We ran ωB97M-V//ωB97X-D3(BJ) on the separation of the isolated, weakly bound cluster anion CF3OCF3⁻ into CF3OCF2 and F⁻ (parent molecule: bis(trifluoromethyl) ether) (remark: not checked against measurements) and found that its dissociation energy at 0 K is 2.27 eV. When the gas-phase dissociation TeOCl2⁺ → TeCl2 + O⁺ is calculated with ωB97M-V//ωB97X-D3(BJ) (remark: not checked against measurements), the dissociation energy at 0 K is 7.12 eV. We ran ωB97M-V//ωB97X-D3(BJ) on the gas-phase dissociation TeH(SiMe3)⁺ → TeH + SiMe3⁺ (remark: not checked against measurements) and found that its dissociation energy at 0 K is 1.09 eV. When the gas-phase dissociation Ru(Me-amd)2(CO)2⁺ → Ru(Me-amd)(CO)2⁺ + Me-amd (Me-amd: N,N'-dimethylacetamidinato) is calculated with ωB97M-V//ωB97X-D3(BJ) (remark: not checked against measurements; a ground state's spin is unsure), the dissociation energy at 0 K is 3.36 eV. We ran ωB97M-V//ωB97X-D3(BJ) on the gas-phase dissociation ZrCp2Me2⁻ → ZrCpMe2 + Cp⁻ (remark: not checked against measurements) and found that its dissociation energy at 0 K is 2.75 eV. We ran ωB97M-V//ωB97X-D3(BJ) on the gas-phase dissociation CH2tBu⁺ (rearranged) → CH3C(CH)(CH3)2⁺ (rearranged) + H (parent molecule: neopentyl radical) (remark: not checked against measurements) and found that its dissociation energy at 0 K is 3.28 eV. When the gas-phase dissociation ZrCp(OH)⁻ → ZrCp⁻ + OH is calculated with ωB97M-V//ωB97X-D3(BJ) (remark: not checked against measurements; a ground state's spin is unsure; spin-contaminated), the dissociation energy at 0 K is 5.23 eV. When the gas-phase dissociation Ru(allyl)(CO)⁻ → Ru(CO) + allyl⁻ is calculated with ωB97M-V//ωB97X-D3(BJ) (remark: not checked against measurements; unsure, as CCSD(T) disagrees; a ground state's spin is unsure), the dissociation energy at 0 K is 3.19 eV.